First-principles data

FeCoNi3Pt3 in C2/m by PBEsol (remark: doubtful: the cell and its end members may not have kept one structure) => ΔE_mix vs. Fm-3m FeCoPt6 and Fm-3m FeCoNi6 -27.04 meV atom⁻¹